Calculated properties

We ran B3LYP-D4/C-PCM on the fourth transition state (TS4) of NH3 attack on the Si-N bond of the silicon nitride model cluster Si(NH2)3-NH2 in water (3 further explicit waters, etchant at 1 mol/L, associative path; at this point: Si-N breaks) and found that its Si–N_LG distance (LG: leaving group) is 2.491 Å and its magnitude of the imaginary vibrational frequency is 139 cm⁻¹.
We ran B3LYP-D4/C-PCM on the third intermediate in the aqueous cleavage of the Si-N bond of SiF3-N(SiH3)2 (a cluster model of silicon nitride) by F⁻ (4 further explicit waters, etchant at 1 mol/L, associative path; at this point: adduct) and found that its Si–N_LG distance (LG: leaving group) is 2.042 Å, its d(Si–O) of the new bond is 1.735 Å and its entering group–reaction centre–leaving group bond angle is 90 degrees.
When the first transition state for NH3-assisted hydrolysis of the Si–N bond in the silicon nitride cluster model Si(NH2)(OH)2-N(SiH3)2 in aqueous solution (3 further explicit waters, etchant at 1 mol/L, associative path; at this point: Si-O forms and H transfer) is calculated with B3LYP-D4/C-PCM, the Si–N_LG distance (LG: leaving group) is 1.765 Å, the magnitude of the imaginary vibrational frequency is 782 cm⁻¹, the interatomic distance r(Si-O) for the developing bond is 1.899 Å and the attack angle relative to the bond to the leaving group is 88 degrees.
When the third intermediate in the aqueous cleavage of the Si-N bond of SiF3-NHCH3 (a cluster model of SiCN) by water (helped by H3PO4) (3 further explicit waters, etchant at 1 mol/L, associative path; at this point: adduct) is calculated with B3LYP-D4/C-PCM, the Si–N_LG distance (LG: leaving group) is 1.922 Å.
When the gas-phase ligand exchange SiH(N(CH3)2)3 + SiH2Cl2 → SiHCl(N(CH3)2)2 + SiH2ClN(CH3)2 is calculated with ωB97X-D3(BJ), the length of the reacting Si–N bond in the first reactant is 1.72 Å, the Mayer bond order of the first reactant's reacting silicon–nitrogen bond is 1.14, the Hirshfeld charge of Si in the first reactant is 0.41 e, the length of the reacting Si–Cl bond in the second reactant is 2.04 Å, the Si-Cl Mayer BO (reacting bond, reactant 2) is 1.18 and the q_Hirshfeld(Si) in reactant 2 is 0.35 e.
We ran B3LYP-D4/C-PCM on the fourth intermediate in the aqueous cleavage of the Si-N bond of Si(NH2)2(OH)-NHSiH3 (a cluster model of silicon nitride) by H3PO4 (3 further explicit waters, etchant at 1 mol/L, associative path; at this point: adduct) and found that its Si–N_LG distance (LG: leaving group) is 1.938 Å.
We ran B3LYP-D4/C-PCM on the second intermediate in the NH3-assisted hydrolysis of the Si–N bond of Si(NH2)2F-N(SiH3)2 (silicon nitride cluster model) in aqueous solution (3 further explicit waters, etchant at 1 mol/L, associative path; at this point: adduct) and found that its Si–N_LG distance (LG: leaving group) is 1.779 Å, its d(Si–O) of the new bond is 1.792 Å and its entering group–reaction centre–leaving group bond angle is 94 degrees.
We ran B3LYP-D4/C-PCM on the fourth transition structure for aqueous-phase cleavage of Si-N in Si(NH2)2F-N(SiH3)2 by H2PO4⁻ ion, as a cluster model of silicon nitride (3 further explicit waters, etchant at 1 mol/L, associative path; at this point: H transfer) and found that its Si–N_LG distance (LG: leaving group) is 1.949 Å and its magnitude of the imaginary vibrational frequency is 1019 cm⁻¹.
We ran B3LYP-D4/C-PCM on transition state 1 of Si-N bond cleavage in Si(NH2)F2-NHSiH3, modelling silicon nitride, by H3PO4 with the H3O⁺ cation in water (3 further explicit waters, etchant at 1 mol/L, its parts already together, associative path; at this point: Si-O forms) (remark: the vibrations don't confirm a saddle) and found that its Si–N_LG distance (LG: leaving group) is 1.658 Å, its magnitude of the imaginary vibrational frequency is 27 cm⁻¹, its interatomic distance r(Si-O) for the developing bond is 3.359 Å and its attack angle relative to the bond to the leaving group is 58 degrees.
When the fifth transition state in the aqueous cleavage of the Si-N bond of SiF2-NH in the ring SiF2NH(SiH2NH) (a cluster model of silicon nitride) by H3PO4 (3 further explicit waters, etchant at 1 mol/L, associative path; at this point: Si-N breaks) is calculated with B3LYP-D4/C-PCM, the Si–N_LG distance (LG: leaving group) is 2.820 Å and the magnitude of the imaginary vibrational frequency is 68 cm⁻¹.
When the aqueous-phase TS2 for Si-N bond dissociation of the silicon nitride cluster Si(NH2)2(OH)-N(SiH3)2 by HF2⁻ accompanied by NH4⁺ (3 further explicit waters, etchant at 1 mol/L, its parts already together, associative path; at this point: 2 H transfers) is calculated with B3LYP-D4/C-PCM, the Si–N_LG distance (LG: leaving group) is 1.746 Å and the magnitude of the imaginary vibrational frequency is 979 cm⁻¹.
We ran B3LYP-D4/C-PCM on TS3 of the aqueous Si(NH2)2(OH)-NHSiH3 + H3PO4 reaction (Si–N cleavage, cluster model of SiN_x) (1 further explicit water, etchant at 1 mol/L, associative path; at this point: H transfer) and found that its Si–N_LG distance (LG: leaving group) is 1.814 Å and its magnitude of the imaginary vibrational frequency is 957 cm⁻¹.
We ran B3LYP-D4/C-PCM on the second transition state in the aqueous cleavage of the Si-N bond of Si(OSi(OH)3)(OH)2-NHSiH3 (a cluster model of nitride with silica on it) by H3PO4 with H3O⁺ (3 further explicit waters, etchant at 1 mol/L, its parts already together, associative path; at this point: Si-N breaks) and found that its Si–N_LG distance (LG: leaving group) is 2.602 Å and its magnitude of the imaginary vibrational frequency is 116 cm⁻¹.
We ran B3LYP-D4/C-PCM on the third transition state in the aqueous cleavage of the Si-N bond of SiF3-N(CH3)2 (a cluster model of SiCN) by water (helped by H3PO4) (3 further explicit waters, etchant at 1 mol/L, associative path; at this point: Si-O breaks and 2 H transfers) and found that its Si–N_LG distance (LG: leaving group) is 1.877 Å and its magnitude of the imaginary vibrational frequency is 53 cm⁻¹.
We ran B3LYP-D4/C-PCM on the fourth intermediate in the aqueous cleavage of the Si-N bond of SiF3-NHSiH3 (a cluster model of silicon nitride) by HF2⁻ (6 further explicit waters, etchant at 1 mol/L, associative path; at this point: adduct) and found that its Si–N_LG distance (LG: leaving group) is 1.966 Å, its d(Si–O) of the new bond is 1.770 Å and its entering group–reaction centre–leaving group bond angle is 90 degrees.
We ran B3LYP-D4/C-PCM on the first transition state in the aqueous cleavage of the Si-N bond of Si(OH)3-NHSiH3 (a cluster model of silicon nitride) by OH⁻ (6 further explicit waters, etchant at 1 mol/L, associative path; at this point: Si-O forms and 2 H transfers) and found that its Si–N_LG distance (LG: leaving group) is 1.727 Å, its magnitude of the imaginary vibrational frequency is 299 cm⁻¹, its interatomic distance r(Si-O) for the developing bond is 2.078 Å and its attack angle relative to the bond to the leaving group is 83 degrees.
We ran B3LYP-D4/C-PCM on the first TS of Si-N bond scission by HF in aqueous solution (Si(NH2)3-NH2 cluster model of silicon nitride) (6 further explicit waters, etchant at 1 mol/L, associative path; at this point: Si-F forms) and found that its Si–N_LG distance (LG: leaving group) is 1.841 Å, its magnitude of the imaginary vibrational frequency is 154 cm⁻¹, its interatomic distance r(Si-F) for the developing bond is 2.383 Å and its attack angle relative to the bond to the leaving group is 75 degrees.
We ran B3LYP-D4/C-PCM on the fourth transition state in the aqueous cleavage of the Si-N bond of SiF2-NH in the ring SiF2NH(SiH2NH)3 (a cluster model of silicon nitride) by HF2⁻ (3 further explicit waters, etchant at 1 mol/L, associative path; at this point: Si-N breaks and H transfer) and found that its Si–N_LG distance (LG: leaving group) is 2.682 Å and its magnitude of the imaginary vibrational frequency is 95 cm⁻¹.
When the third intermediate in the aqueous cleavage of the Si-N bond of SiF3-NHSi(CH3)3 (a cluster model of SiCN) by water (3 further explicit waters, in pure water, associative path; at this point: adduct) is calculated with B3LYP-D4/C-PCM, the Si–N_LG distance (LG: leaving group) is 1.941 Å, the d(Si–O) of the new bond is 1.641 Å and the entering group–reaction centre–leaving group bond angle is 88 degrees.
When the second intermediate in the aqueous cleavage of the Si-N bond of Si(OSi(OH)3)(OH)2-NHSiH3 (a cluster model of nitride with silica on it) by F⁻ with NH4⁺ (3 further explicit waters, etchant at 1 mol/L, its parts already together, associative path; at this point: adduct) is calculated with B3LYP-D4/C-PCM, the Si–N_LG distance (LG: leaving group) is 1.971 Å, the d(Si–F) of the new bond is 1.734 Å and the entering group–reaction centre–leaving group bond angle is 177 degrees.
When the gas-phase addition WO2Cl2 + SiH3N(CH3)2 → WO(N(CH3)2)(SiH3O)Cl2 is calculated with ωB97X-D3(BJ), the distance in the product between the formerly bonded Si and N atoms is 4.68 Å, the BO_Mayer(Si–N) of the broken bond in the product is 0.00, the new W–N bond length in the product is 1.90 Å, the MBO of the newly formed W–N bond in the product is 1.33, the new Si–O bond length in the product is 1.65 Å and the MBO of the newly formed Si–O bond in the product is 1.04.
When the second transition state for Si-N bond cleavage in the silicon nitride cluster model SiF3-N(SiH3)2 by H3PO4 in water (6 further explicit waters, etchant at 1 mol/L, associative path; at this point: H transfer) is calculated with B3LYP-D4/C-PCM, the Si–N_LG distance (LG: leaving group) is 1.812 Å and the magnitude of the imaginary vibrational frequency is 932 cm⁻¹.
When the first transition state in the aqueous cleavage of the Si-N bond of Si(OH)3-NHSiH3 (a cluster model of silicon nitride) by H3PO4 (no further explicit waters, etchant at 1 mol/L, associative path; at this point: Si-O forms) is calculated with B3LYP-D4/C-PCM, the Si–N_LG distance (LG: leaving group) is 1.829 Å, the magnitude of the imaginary vibrational frequency is 57 cm⁻¹, the interatomic distance r(Si-O) for the developing bond is 2.957 Å and the attack angle relative to the bond to the leaving group is 166 degrees.
When the transition state of the gas-phase reaction Si(CH3)3(NHSi(CH3)3) + Si(NH2)(OSiH3)3 → Si(CH3)3(NH2) + Si(CH3)3(NHSi(OSiH3)3) (singlet path; second reactant: a molecular model of an amino group on oxide; surface modeled: silicon oxynitride) is calculated with ωB97X-D3(BJ), the Si-N bond distance, longer forming bond is 1.99 Å and the Mayer bond order of the longer forming Si–N bond is 0.70.
When the second intermediate in the aqueous cleavage of the Si-O bond of Si(OSiH3)3-OH (a cluster model of SiO2) by NH3 (3 further explicit waters, etchant at 1 mol/L, associative path; at this point: adduct) is calculated with B3LYP-D4/C-PCM, the d(Si–N) of the new bond is 1.752 Å and the entering group–reaction centre–leaving group bond angle is 121 degrees.
We ran ωB97X-D3(BJ) on the saddle point (TS) located for the gas-phase silylation Ta(N(CH3)2)5 + Si2H6 → Ta(N(CH3)2)4(SiH3) + SiH3N(CH3)2 (reaction path with 2S+1 = 1) and found that its Si···N separation in the nascent bond is 2.00 Å and its Mayer's bond order for the nascent silicon-nitrogen bond is 0.52.